Simulation summary

When a wurtzite AlN (10-10) slab model (space group P63mc, 6 cation layers, no substrate) (double-sided adsorption, 1 H2O per side per (2×1) cell of 31 Å²) is calculated with one-shot HSE06 on r2SCAN+rVV10 orbitals and geometries (remark: the same calculation in r2SCAN+rVV10 missed its lab check), the surface energy (mean of both faces, relative to the crystal and free H2O at 0 K) is 0.5 J m⁻² and the ΔE_ads per H2O vs. the bare slab (exothermic if negative) is -3.613 eV.

We ran one-shot HSE06 on r2SCAN+rVV10 orbitals and geometries on a free-standing (011) film of 12 cation layers cut from polar orthorhombic (Pca21) Hf0.5Zr0.5O2 (polar axis c, Hf and Zr in alternate planes, with 1 × (F⁻ added on the positive face and O replaced by F on the negative face) per 37 Å² cell) (remark: not checked against measurements) and found that its surface energy (mean of both faces, relative to the crystal and free HF and H2O at 0 K) is 0.9 J m⁻², its relative energy ΔE with the bulk m-phase (P21/c) and isolated HF and H2O at 0 K as reference states is 234.0 meV per cation and its energy of the uncleaved crystal above the bulk monoclinic phase (space group P21/c) is 66.1 meV per cation.

When a substrate-free HfO2 film with a thickness of 5 cation layers, cut parallel to the (110) plane of the polar Pca21 crystal (bulk polarization along c, pristine surfaces) is calculated with r2SCAN+rVV10 (remark: not checked against measurements), the surface energy (mean of both faces) is 2.2 J m⁻², the energy difference E − Em (m: bulk monoclinic P21/c phase) is 1037.3 meV per cation, the energy of the uncleaved crystal above the bulk monoclinic phase (space group P21/c) is 44.8 meV per cation and the magnitude of the vacuum potential step across the slab is 0.10 eV.

We ran one-shot HSE06 on r2SCAN+rVV10 orbitals and geometries on a slab model of the monoclinic ZrO2 (100) surface (P21/c, free-standing, 6 cation layers) (double-sided H2O adsorption, 4 per side per 28 Å² cell) (remark: the same calculation in r2SCAN+rVV10 missed its lab check) and found that its surface energy (mean of both faces, relative to the crystal and free H2O at 0 K) is -0.6 J m⁻² and its ΔE_ads per H2O vs. the bare slab (exothermic if negative) is -0.960 eV.

When a (100)-oriented surface of Si2 Zr1 (space group Cmcm) (axes: 3.7 × 14.8 × 3.7 Å) is calculated with r2SCAN+rVV10//rev-vdW-DF2 (remark: not checked against measurements), the surface energy is 2.2 J m⁻².

When a (201)-oriented surface of Al1 Pd1 (space group P213) (outer planes as cut: Pd/Pd/Al/Al at depths of 0.0/0.2/0.4/0.7 Å) is calculated with r2SCAN+rVV10//rev-vdW-DF2 (remark: not checked against measurements), the surface energy is 2.2 J m⁻².

When a (223)-oriented surface of N1 Ti1 (space group Fm-3m) (unreconstructed stepped surface with N-terminated (111) terraces, edge termination favoured by PBEsol at midpoint chemical potentials, minimum coordination number 3 (on N), N-deficient by 0.33 atoms per period vs. bulk and terraces) is calculated with r2SCAN+rVV10 on rescaled PBEsol geometries (remark: not checked against measurements; a single point with large forces left, so relaxing it would change the energy), the surface energy (chemical potentials midway between the pure elements' limits) is 3.2 J m⁻².

We ran one-shot HSE06 on r2SCAN+rVV10 orbitals and geometries on a free-standing rutile (P42/mnm) GeO2(101) slab with 6 cation layers (double-sided adsorption, 5 H2O per side per (2×1) cell of 46 Å²) (remark: the same calculation in r2SCAN+rVV10 missed its lab check) and found that its surface energy (mean of both faces, relative to the crystal and free H2O at 0 K) is -0.4 J m⁻² and its ΔE_ads per H2O vs. the bare slab (exothermic if negative) is -1.175 eV.